Simulation summary

At the DFT-PBEsol level, triclinic CaIn$_2$PbI$_3$Br$_3$ (space group P1) shows a ΔE$_f$ of -1.10 eV atom⁻¹.

At the DFT-HSE06 level, trigonal Zn$_2$ZrN$_2$ (space group P$\bar{3}$m1) shows a ΔE$_f$ of -0.62 eV atom⁻¹.

At the WC level, cubic MgPt$_6$Ag (space group Fm$\bar{3}$m) shows a ΔE$_f$ of -0.27 eV atom⁻¹.

According to DFT-r2SCAN, tetragonal AgAuCuPSe$_4$ (space group I$\bar{4}$) has a ΔE$_f$ of -0.10 eV atom⁻¹.

At the DFT-HSE06 level, In3BPSb3 (space group R3m) shows a ΔE$_f$ of 0.10 eV atom⁻¹.

At the DFT (LDA) level, orthorhombic CaZnGa$_2$Si (space group Imm2) (remark: doubtful: it includes the strain energy of another functional's geometry) shows a ΔE$_f$ of -0.35 eV atom⁻¹.

According to optB88-vdW, rhombohedral Y$_2$InS (space group R$\bar{3}$m) (remark: doubtful: it includes the strain energy of another functional's geometry) has a ΔE$_f$ of -1.38 eV atom⁻¹.

According to DFT (LDA), monoclinic CoCu$_2$ (space group C2/m) (remark: doubtful: it includes the strain energy of another functional's geometry) has a ΔE$_f$ of 0.18 eV atom⁻¹.

At the r2SCAN+rVV10 level, orthorhombic Nb$_3$RuCN$_2$ (space group Immm) shows a ΔE$_f$ of -0.73 eV atom⁻¹.

According to DFT-PBEsol, tetragonal Ca$_2$ScTaO$_6$ (space group I4/m) has a ΔE$_f$ of -3.25 eV atom⁻¹.

At the vdW-DF2 level, InGa4N3As2 (space group R3m) shows a ΔE$_f$ of 0.00 eV atom⁻¹.

At the DFT (LDA) level, rhombohedral CdAlPS (space group R3m) shows a ΔE$_f$ of -0.67 eV atom⁻¹.

At the r2SCAN+SOC level, tetragonal CaLaS$_2$F (space group P4/nmm) shows a ΔE$_f$ of -2.89 eV atom⁻¹.

According to PET-MAD-S 1.6 (machine-learned potential), monoclinic BaSr$_3$Ca$_4$Sn$_4$ (space group Pm) has a ΔE$_f$ of -0.82 eV atom⁻¹.

At the DFT (LDA) level, W2Ge (space group P-3m1) shows a ΔE$_f$ of 0.27 eV atom⁻¹.

According to TPSS, BeCdZn2S4 (space group R3m) (remark: doubtful: it includes the strain energy of another functional's geometry) has a ΔE$_f$ of -0.74 eV atom⁻¹.